compound  system  method  remark  result
β-Si3N4(0001) with 6.0 NH2 and 6.0 NH per nm²  etch step (*N)2SiF2 + HF(g) + HF(g) → (*N)SiF3 + *NH + HF(g) (HF breaking the Si-N back bond, with a second HF as the proton's relay; once the site has reacted with 1 HF; the site also has a dative bond to *NH2), 1.50 nm² cell  transition-state theory on r²SCAN+rVV10  this method missed its lab check on barriers; a barrierless path may exist; a higher saddle may lie on the way; a lower path may exist; the saddle covers only a later part of the step  log10(k/s⁻¹) from the adsorbed state at 25 °C -7.5; log10(k/s⁻¹) from the adsorbed state at 250 °C 1.1; log10(k/s⁻¹) from the adsorbed state at 600 °C 5.8
low-cristobalite SiO2(101) carrying 4.9 single silanol (≡Si–OH) sites per nm²  etch step (*NH)(*O)2SiF + HF(g) + H2O(g) → (*NH)(*O)SiF2 + *OH + H2O(g) (HF breaking the Si-O back bond, with H2O as the proton's relay; NH in place of one of the site's O neighbours), 1.63 nm² cell  transition-state theory on HSE06-D3(BJ)//r²SCAN+rVV10 with a ωB97M-V cluster correction  r2SCAN+rVV10 missed its lab check on barriers; the products lie above the transition state; this method's largest rise lies between other states  log10(k/s⁻¹) for barrier crossing from the adsorbed state at 25 °C -10.3; log10(k/s⁻¹) for barrier crossing from the adsorbed state at 250 °C -1.0; log10(k/s⁻¹) for barrier crossing from the adsorbed state at 600 °C 4.0
Si(100)-(2×1), with one H on each dimer atom  reaction Si-H* + Mg(EtCp)2 → Si-Mg(EtCp)* + EtCpH (ligand exchange on a hydrogen-ended surface), 1.18 nm² cell  transition-state theory on HSE06-D3(BJ)//r²SCAN+rVV10  not checked against measurements  log10(k/s⁻¹) from the adsorbed state at 100 °C -3.6; log10(k/s⁻¹) from the adsorbed state at 200 °C -0.1; log10(k/s⁻¹) from the adsorbed state at 300 °C 2.1; log10(k/s⁻¹) from the adsorbed state at 400 °C 3.7
otherwise clean Ge(111)-2×2 with adatoms  reaction F* + H* → HF(g) (recombinative desorption) at an adatom and the nearest rest atom (Ge-F and Ge-H), 1.66 nm² cell  transition-state theory on RPBE//r²SCAN+rVV10  r2SCAN+rVV10 missed its lab check on barriers  log₁₀ of the first-order rate constant for barrier crossing at 300 °C, in s⁻¹ 2.5; log₁₀ of the first-order rate constant for barrier crossing at 400 °C, in s⁻¹ 4.1; log₁₀ of the first-order rate constant for barrier crossing at 500 °C, in s⁻¹ 5.3